First-principles data

NaBiHf2O6 (space group No. 146), neutral interstitial H atom (H_i), 40-atom cell, chemical potentials of the pure elements | SevenNet-l3i5 (machine-learned potential) | formation energy: 0.90 eV
PdNi5Se8 (space group I-4m2), neutral Se vacancy (next to 4 Ni), 28-atom cell, from the pure elements | HSE06 hybrid DFT (remark: doubtful: it includes the strain energy of another functional's geometry) | formation energy: 1.24 eV
Ag4CuAl3 (space group No. 10), neutral vacancy on the Ag sublattice (V_Ag) (next to 4 Ag, 4 Al and 4 Cu), 32-atom cell, chemical potentials of the pure elements | r2SCAN meta-GGA | formation energy: 0.79 eV
Y8GaGe3Te4 (space group R-3m), neutral Ge-on-Te antisite (site 2 of 2), 32-atom cell, from the pure elements | DFT (PBEsol) | formation energy: 2.15 eV
Pd6AgBi (space group No. 123), neutral interstitial N atom (N_i), 32-atom cell, chemical potentials of the pure elements | r2SCAN meta-GGA | formation energy: 2.31 eV
Zr2Nb (space group No. 129), neutral vacancy on the Zr sublattice (V_Zr) (13-fold site), 24-atom simulation cell, Nb-rich chemical potentials | r2SCAN meta-GGA | formation energy: 2.81 eV
Zr4N3 (space group I4/mmm), neutral O interstitial, 35-atom cell, N-rich | HSE06 hybrid DFT (remark: doubtful: it includes the strain energy of another functional's geometry) | formation energy: -4.98 eV
Hf3Ti2S4Se6, neutral vacancy on the Ti sublattice (V_Ti) (next to 4 S and 2 Se) in a sheet, 30-atom cell, chemical potentials of the pure elements | MACE-MPA-0 (machine-learned potential) (remark: doubtful: the cell, or its vacuum, may be too small for this result) | formation energy: 5.17 eV
K3YCl6 (space group No. 148), neutral Cl interstitial (Cl_i), 30-atom cell, chemical potentials of the pure elements | r2SCAN meta-GGA (remark: doubtful: the cell, or its vacuum, may be too small for this result) | formation energy: 0.62 eV
CsRbAg2HfSe4 (space group No. 3), neutral vacancy on the Hf sublattice (V_Hf), 36-atom cell, chemical potentials of the pure elements | TM (remark: doubtful: it includes the strain energy of another functional's geometry) | formation energy: 6.70 eV
SrPd2Ga3 (space group No. 191), neutral vacancy on the Ga sublattice (V_Ga), 36-atom cell, chemical potentials of the pure elements | r2SCAN meta-GGA | formation energy: 1.29 eV
RbMgBiCl6 (space group P312), neutral Cl interstitial, 27-atom cell, from the pure elements | LAK (remark: doubtful: it includes the strain energy of another functional's geometry) | formation energy: 0.97 eV
TiPd5Sb (space group No. 123), neutral vacancy on the Pd sublattice (V_Pd) (10-fold site), 28-atom cell, chemical potentials of the pure elements | PET-OMAD-S (machine-learned potential) | formation energy: 1.81 eV
Sr3Lu4O9 (space group No. 146), neutral vacancy on the Lu sublattice (V_Lu) (site 4 of 4), 32-atom cell, chemical potentials of the pure elements | OFR2 (remark: doubtful: it includes the strain energy of another functional's geometry) | formation energy: 11.91 eV
CsRbHgSn (space group No. 38), neutral vacancy on the Cs sublattice (V_Cs), 32-atom cell, chemical potentials of the pure elements | optB88-vdW (remark: doubtful: it includes the strain energy of another functional's geometry) | formation energy: 1.73 eV
HfTa2Nb5N8 (space group No. 1), neutral vacancy on the N sublattice (V_N) (site 7 of 8), 32-atom cell, chemical potentials of the pure elements | r2SCAN+SOC (remark: doubtful: it includes the strain energy of another functional's geometry) | formation energy: 3.29 eV
SnGe7Si4 (space group No. 6), neutral vacancy on the Ge sublattice (V_Ge) (site 4 of 7), 24-atom cell, chemical potentials of the pure elements | PET-OMat-S (machine-learned potential) | formation energy: 2.58 eV
Pb3Zr2TiO9 (space group No. 156), neutral vacancy on the Zr sublattice (V_Zr) (site 2 of 2), 30-atom cell, chemical potentials of the pure elements | DFT-LDA (remark: doubtful: it includes the strain energy of another functional's geometry) | formation energy: 15.63 eV
NiTa2S6, neutral vacancy on the Ta sublattice (V_Ta) in a sheet, 27-atom cell, chemical potentials of the pure elements | SOGGA (remark: doubtful: it includes the strain energy of another functional's geometry) | formation energy: 6.16 eV
Al2AsBi (space group No. 122), neutral As antisite on the Al site (As_Al), 32-atom cell, chemical potentials of the pure elements | DFT (PBEsol) | formation energy: 1.46 eV
YSc2Pd4In (space group No. 166), neutral Y antisite on the In site (Y_In), 32-atom cell, chemical potentials of the pure elements | PET-OMat-S (machine-learned potential) | formation energy: -0.10 eV
Y8As4PSe3 (space group No. 166), neutral vacancy on the Se sublattice (V_Se), 32-atom cell, chemical potentials of the pure elements | SevenNet-0 (machine-learned potential) | formation energy: 4.28 eV
Mo4S2SeTe5 (space group No. 156), neutral vacancy on the Mo sublattice (V_Mo) (site 1 of 4), 36-atom cell, chemical potentials of the pure elements | vdW-DF2 (remark: doubtful: it includes the strain energy of another functional's geometry) | formation energy: 2.49 eV
SnGeSi2O8 (space group P-4), neutral O vacancy (next to 1 Si), 24-atom cell, from the pure elements | r2SCAN meta-GGA | formation energy: 3.51 eV
Fe3ZnC (space group Pm-3m), neutral Zn vacancy, 35-atom cell, from the pure elements | SevenNet-0 (machine-learned potential) | formation energy: 1.86 eV
ScPt2Zn (space group No. 139), neutral Zn antisite on the Sc site (Zn_Sc), 32-atom cell, chemical potentials of the pure elements | r2SCAN+SOC | formation energy: 1.85 eV
In5AlP5As (space group Pm), neutral In vacancy (site 1 of 5), 24-atom cell, from the pure elements | r2SCAN meta-GGA | formation energy: 3.79 eV
Cs2SrMnBr6 (space group P-3m1), neutral Br vacancy, 30-atom cell, from the pure elements | r2SCAN meta-GGA (remark: doubtful: the run may have ended in a false, metastable or unconverged electronic or spin state) | formation energy: 4.30 eV
Ti3W5 (space group No. 12), neutral Ti antisite on the W site (Ti_W) (next to 4 Ti and 4 W), 24-atom simulation cell, W-rich chemical potentials | TM (remark: doubtful: it includes the strain energy of another functional's geometry) | formation energy: 0.27 eV
Ba5RhAu2 (space group No. 55), neutral vacancy on the Ba sublattice (V_Ba) (next to 2 Rh), 32-atom cell, chemical potentials of the pure elements | r2SCAN meta-GGA | formation energy: 1.53 eV
Al2PAs (space group C2), neutral Al vacancy (next to 2 As and 2 P), 36-atom cell, from the pure elements | DFT (PBEsol) (remark: doubtful: the cell, or its vacuum, may be too small for this result) | formation energy: 4.00 eV
Hf2ZrSn2Se10 (space group P-3m1), neutral Se vacancy (site 4 of 5), 45-atom cell, from the pure elements | rVV10 | formation energy: 3.00 eV